With PBE+D3(BJ), we obtain for Na2Sb2TeSe3 (Pm) (-1% biaxial strain in the (001) plane) an energy relative to the unstrained cell of 1.285 meV/atom and a mean in-plane stress, positive in tension of -0.753 GPa.
With MACE-MPA-0 (machine-learned potential), we obtain for Mn2NiCdSb2 (R3m) (-3% biaxial strain in the (10-10) plane, other dimensions held) an energy relative to the unstrained cell of 11.57 meV/atom and a mean in-plane stress, positive in tension of -2.986 GPa.
With PET-OMAD-S (machine-learned potential), we obtain for cubic Rb3Bi (Fm-3m) (+1.6% uniaxial strain along [110], other dimensions held) an energy relative to the unstrained cell of 0.613 meV/atom and a uniaxial stress, positive in tension of 0.275 GPa.
Calculations on Nb4TiN5 (I4/mmm) (+1% biaxial strain in the (100) plane) with DFT-r2SCAN yield an energy relative to the unstrained cell of 3.409 meV/atom and a mean in-plane stress, positive in tension of 5.155 GPa.